| compound | symmetry | case | method | remark | result |
|---|---|---|---|---|---|
| trigonal Ba3Mg2Cu2As4 | P-3m1, No. 164 | - | LDA | doubtful: the gap is so narrow that the bands may be inverted | hole effective mass (harmonic mean over directions) 0.146 m0 |
| trigonal ZrP2O6Cl2 | P-3m1, No. 164 | - | r2SCAN+D3(BJ) | doubtful | hole effective mass (harmonic mean over directions) 4.523 m0 |
| monoclinic C20H18 | C2, No. 5 | +3.6% (001) biaxial strain | r2SCAN+D3(BJ) | - | hole effective mass (harmonic mean over directions) 3.145 m0; E_strain 0.516 meV atom⁻¹; direction-averaged in-plane stress σip (positive for tension) 0.266 GPa |
| tetragonal Na5HCl4 | I4/mmm, No. 139 | - | r²SCAN | - | hole effective mass (harmonic mean over directions) 3.026 m0 |
| triclinic C2Cl16Si6 | P-1, No. 2 | - | r2SCAN+D3(BJ) | doubtful | hole effective mass (harmonic mean over directions) 6.087 m0 |
| triclinic C4H4AlI3N2 | P-1, No. 2 | - | rVV10 | doubtful | hole effective mass (harmonic mean over directions) 1.596 m0 |
| monoclinic SrIn2O4 | C2/m, No. 12 | lattice fixed to that of SrBi2O4 | r2SCAN+D3(BJ) | - | hole effective mass (harmonic mean over directions) 2.197 m0 |
| orthorhombic Al8P5As3 | Amm2, No. 38 | lattice fixed to that of Al8P5Sb3 | mTASK | - | hole effective mass (harmonic mean over directions) 0.364 m0 |
| rhombohedral ZnAs2Te | R3m, No. 160 | - | rev-vdW-DF2 | - | hole effective mass (harmonic mean over directions) 0.229 m0; shear modulus (VRH average) 24.08 GPa; polycrystalline Young's modulus (Hill) 62.09 GPa; C11 82.50 GPa; C12 38.02 GPa |
| chalcopyrite AgAlSe2 | - | - | r²SCAN | - | hole effective mass (harmonic mean over directions) 0.472 m0 |
| orthorhombic Na2Rb2TeSe | Imma, No. 74 | - | r²SCAN | doubtful | hole effective mass (harmonic mean over directions) 2.179 m0 |
| triclinic Sn6H16O4P2 | P-1, No. 2 | under biaxial strain of +1.5% in the (100) plane, other dimensions fixed | r²SCAN | - | hole effective mass (harmonic mean over directions) 1.410 m0 |
| W2S3Te | - | sheet | r²SCAN | - | hole effective mass (harmonic mean over directions) 2.540 m0 |
| triclinic C10H12P2O4 | P-1, No. 2 | - | rVV10 | - | hole effective mass (harmonic mean over directions) 2.200 m0 |
| ScSb3Se4Te2 | - | 2D form, +2% in-plane uniaxial strain perpendicular to the shortest lattice vector | LAK | - | hole effective mass (harmonic mean over directions) 0.569 m0 |
| tetragonal Cd5SeTe4 | I-4, No. 82 | - | GGA-PBEsol | - | hole effective mass (harmonic mean over directions) 0.135 m0; shear modulus (VRH average) 14.20 GPa; polycrystalline Young's modulus (Hill) 38.41 GPa; C11 59.03 GPa; C12 33.61 GPa |